Compound	Space group	Theory	Remark	Weiss constant θ [K]
calcium vanadium iodide (Ca3VI8)	R-3m	r2SCAN+U+rVV10	-	-3.9
nickel(II) phosphate	Cmce	r2SCAN+U	-	-5.2
TiCoSi	P-62m	DFT (r2SCAN)	-	-61
MgTi2Ni3 intermetallic	P4/mmm	DFT (r2SCAN)	With all its spins parallel, the crystal lies 16 meV per spin above this order in r2SCAN, which is far less than in the model. So its spins don't follow the model, and none of these values can be relied on	-150
Sc2TiCo2 intermetallic	Immm	DFT (r2SCAN)	-	-28
FeLiBO3	P1	r2SCAN+U	-	-5.2
Ba3FeO5	Pnma	r2SCAN+U	-	0.10
Mn2VO4(OH)	Pnma	r2SCAN+U	-	-47
potassium sodium osmium oxide (K3NaOs2O9)	P63/mmc	DFT (r2SCAN)	-	355
bismuth osmium oxide (Bi3OsO7)	P21	DFT (r2SCAN)	-	-612
barium nickel oxide (Ba3NiO5)	I4/mcm	DFT (r2SCAN)	-	82
TiSiTe3	R-3	DFT (r2SCAN)	-	40
niobium cobalt boride (Nb3Co4B7)	Cmcm	DFT (r2SCAN)	-	80
Sc8Sn intermetallic	I4/mmm	DFT (r2SCAN)	-	230
CrP3O9	Cc	r2SCAN+U	-	2.3
Sr5MnFe4O10	Fmmm	DFT (r2SCAN)	-	-331